Simulation summary

Formula; Symmetry; System; Method; Remark; ΔE_sub [eV]
InGa7P2As6; Cm; Sb substituting for As (site 3 of 6), 1 in 12; r2SCAN+D3(BJ)-ATM+SOC; doubtful: it includes the strain energy of another functional's geometry; 0.64
Ca4IrO6; R-3c; In substituting for Ir, 1 in 4; optB88-vdW; doubtful: it includes the strain energy of another functional's geometry; -0.75
Y2SnN; P63/mmc, no. 194; carbon at the nitrogen position, 1 in every 8 substituted; DFT (r2SCAN); -; 2.22
inverse Heusler Mn2CoGe; -; platinum at the cobalt position, 1 in every 8 substituted; DFT (r2SCAN); doubtful; -1.66
CrMnPd6; P4/mmm; Fe substituting for Cr, 1 in 4; DFT (PBEsol); -; -0.20
In2Al2BAs5; R3m, no. 160; hafnium at the indium position (site 2 of 2), 1 in every 8 substituted; mBEEF; doubtful: it includes the strain energy of another functional's geometry; 0.13
ZnSe; P42/mnm, no. 136; antimony at the selenium position, 1 in every 16 substituted; hybrid DFT (HSE06); doubtful: it includes the strain energy of another functional's geometry; 3.01
L12 TiRh3; -; hafnium at the titanium position, 1 in every 8 substituted; DFT (PBEsol); -; -0.26